ensemble Monte Carlo (on r2SCAN's valleys corrected by HSE06) predicts that scheelite-type silver pertechnetate (remark: with couplings borrowed from higher states) has a drift velocity of electrons at 300 kV/cm of 0.37 10⁷ cm/s.
ensemble Monte Carlo (on r2SCAN's valleys corrected by HSE06) gives TaZn2N3 [Cmc21, #36] a drift velocity of electrons at 300 kV/cm of 1.18 10⁷ cm/s.
ensemble Monte Carlo (on r2SCAN's valleys corrected by HSE06) gives β-zinc molybdate a drift velocity of electrons at 300 kV/cm of 0.75 10⁷ cm/s.
ensemble Monte Carlo (on r2SCAN's valleys corrected by HSE06) predicts that Ruddlesden-Popper barium orthostannate has a drift velocity of electrons at 300 kV/cm of 1.23 10⁷ cm/s.